Calculated properties

crystal, space group, method, result
Y2AuZn, P4/mmm, r2SCAN meta-GGA, E_form -0.66 eV per atom
La₃Ni₂Sn₄, "C2/m, no. 12", r2SCAN meta-GGA, La-5d N(EF) per eV per La atom 0.79; La-4f N(EF) per eV per La atom 0.067; Ni-3d N(EF) per eV per Ni atom 0.90; Sn-5s N(EF) per eV per Sn atom 0.021; Sn-5p N(EF) per eV per Sn atom 0.36